## rhombohedral SnCdPSb (space group #160)
PBEsol+D3(BJ) results
calculated band gap: 0.00 eV

## cubic NiHfSi (space group #216), at 16 GPa
GW (G0W0@PBE) results
calculated band gap: 1.39 eV

## TiWSi4 (space group F222)
LDA (VWN) results
calculated band gap: 0.00 eV

## orthorhombic CdSO4 (cadmium sulfate) (space group #63)
HSE06@PBE results
calculated band gap: 4.95 eV

## orthorhombic ZnPtSr (space group #46), -0.8% biaxial strain in the (001) plane
GGA-PBE results
calculated band gap: 0.00 eV

## trigonal Au6Cs4S5 (space group #157), -1% uniaxial strain along [11-20]
PBE+D3(BJ) results
calculated band gap: 2.28 eV

## orthorhombic ordered Si0.5Ge0.5 (space group #44)
GW (G0W0@PBE) results
calculated band gap: 0.99 eV
observed: Si0.5Ge0.5 (alloy, amorphous): optical gap = 1.45 eV (film, hydrogenated a-Si,Ge:H, about 50 at.% Ge, glow discharge, Tauc plot)

## Heusler SnFeRu2
LDA (VWN) results
calculated band gap: 0.00 eV

## TiSn2S6 (space group P-3m1)
HSE results
calculated band gap: 1.21 eV

## orthorhombic NiFe7B4 (space group #38), at 10 GPa
GGA-PBE results
calculated band gap: 0.00 eV

## monoclinic SnRuSr2O6 (space group #12), +2% biaxial strain in the (100) plane
DFT-LDA results
calculated band gap: 0.00 eV

## monoclinic ZrCe3O8 (space group #15), +2.4% biaxial strain in the (010) plane
r²SCAN0 results
calculated band gap: 4.45 eV

## tetragonal ordered Sc0.5Ga0.5BN2 (space group #111), -0.8% uniaxial strain along [110]
r²SCANh results
calculated band gap: 3.47 eV

## trigonal ordered Ge0.625Si0.375 (space group #156)
HSEsol results
calculated band gap: 0.67 eV

## InGa5P3As3 (space group Pm), -3% uniaxial strain along [100]
HSE06@PBE results
calculated band gap: 1.54 eV

## orthorhombic Al6Ni3Rh2Co (space group #25)
GGA-PBEsol results
calculated band gap: 0.00 eV